DFT results

Task: estimate the rVV10 result for a 2D sheet of orthorhombic SiAs2 (2 monolayers).
Answer: IP 5.11 eV

Q: What does PBEsol give for the (001) surface of Na5BrI4 in I4/mmm (15.8 Å film)?
A: The IP is 6.00 eV.

Q: What does PBEsol give for the (010) surface of Ti2N2O in Cmc21 (12.0 Å film)?
A: The IP is 4.65 eV.

Q: What does rev-vdW-DF2 give for AgBa2LiP2(11-20) surface in P-6m2, hexagonal (t_film = 6.7 Å)?
A: The IP is 3.03 eV.

Task: estimate the HSE06 result for the (11-20) surface of SrNi2F6 in P-31m (10.4 Å film).
Answer: IP 8.29 eV

Q: What does PBEsol give for TiSc2O5(0 1 0) surface in Cmcm, orthorhombic (t_film = 10.2 Å)?
A: The IP is 6.85 eV.

Task: estimate the PBEsol result for ordered Cd0.2Zn0.8S0.8Se0.2(1 0 0) surface in I-4m2, tetragonal (t_film = 5.8 Å).
Answer: IP 5.73 eV

Q: What does PBEsol give for ZrAg2Cl6(10-11) surface in R-3, rhombohedral (t_film = 10.9 Å)?
A: The IP is 6.80 eV.

Task: estimate the r²SCAN+rVV10 result for a 2D sheet of SnNaBr3 in Cmc2_1, orthorhombic (2 monolayers).
Answer: IP 6.47 eV

Task: estimate the PBEsol result for ordered Cd0.5Hg0.5Te(0 0 1) surface in Pnma, orthorhombic (t_film = 18.0 Å).
Answer: IP 4.91 eV

Task: estimate the LDA+U result for ZnCdMgS3(0 1 0) surface in Imm2, orthorhombic (t_film = 7.9 Å).
Answer: IP 6.32 eV

Q: What does PBEsol give for Co2CdF6(10-11) surface in P-31m, trigonal (t_film = 13.2 Å)?
A: The IP is 5.31 eV.

Task: estimate the PBEsol result for a (100) film of TlCu3Se2 (about 14 Å thick).
Answer: IP 3.93 eV

Q: What does HISS+SOC give for the (11-20) surface of MgPb4S2Se3 in R3m (8.3 Å film) (remark: doubtful: the cells may differ in a second way, such as a distortion that only some of them made, so their differences needn't come from the stated change)?
A: The IP is 5.43 eV.

Q: What does HLE17 give for a sheet of BaSeS in Cmcm (2 layers)?
A: The IP is 5.97 eV.

Q: What does rVV10 give for a 2D sheet of AsP in P2_1/m, monoclinic (2 monolayers)?
A: The IP is 5.36 eV.

Q: What does HSE06+D3(BJ) give for a 2D sheet of ordered Hf0.6Zr0.4S0.4Se1.6 in Cm, monoclinic (number of layers: 1)?
A: The IP is 6.25 eV.

Task: estimate the HISS result for a 2D sheet of Bi2PbPo4 in R-3m, rhombohedral (number of layers: 1).
Answer: IP 5.31 eV

Task: estimate the PBEsol result for ordered Cd0.4Zn0.6S0.4Se0.6(1 0 0) surface in Imm2, orthorhombic (t_film = 8.0 Å).
Answer: IP 5.70 eV

Task: estimate the HSEsol result for a sheet of Hf3TiS2Se6 in C2 (1 layer).
Answer: IP 6.11 eV

Q: What does HSE06 give for MnTlSbI6(11-20) surface in P312, trigonal (t_film = 7.5 Å)?
A: The IP is 6.78 eV.

Task: estimate the HSE06 result for double perovskite NbInSr2O6(0 1 0) surface in P2_1/c, monoclinic (t_film = 5.8 Å).
Answer: IP 5.87 eV

Q: What does PBEsol give for Cu2MgSiS4(1 0 0) surface in I-42m, tetragonal (t_film = 5.4 Å)?
A: The IP is 5.46 eV.

Q: What does PBEsol give for the (010) surface of MgCd3S3Se in Cm (10.3 Å film)?
A: The IP is 6.01 eV.